{"formula": "NbCo2Al3", "sg": "No. 123", "xc": "HSE06", "remark": "doubtful: it includes the strain energy of another functional's geometry", "E_form [eV/atom]": -0.4}
{"formula": "LaRhAsF", "sg": "No. 129", "xc": "MS-B86bl", "remark": "doubtful: it includes the strain energy of another functional's geometry", "E_form [eV/atom]": -2.0}
{"formula": "MgSc2N", "sg": "P63/mmc", "xc": "HSE06", "remark": "doubtful: it includes the strain energy of another functional's geometry", "E_form [eV/atom]": -1.0}
{"formula": "Pb8Mg2Te5SSe4", "sg": "No. 38", "xc": "WC", "remark": "doubtful: it includes the strain energy of another functional's geometry", "E_form [eV/atom]": -0.6}
{"formula": "Ti6O2N", "sg": "No. 136", "xc": "PBEsol", "E_form [eV/atom]": -1.8}
{"formula": "Ta4GaSe4S4", "sg": "No. 216", "xc": "r2SCAN", "E_form [eV/atom]": -1.0}
{"formula": "Ta5W4Al", "sg": "No. 123", "xc": "HSE06", "remark": "doubtful: it includes the strain energy of another functional's geometry", "E_form [eV/atom]": -0.1}
{"formula": "In4Ga4As3Sb5", "sg": "Cm", "xc": "LDA", "E_form [eV/atom]": -0.2}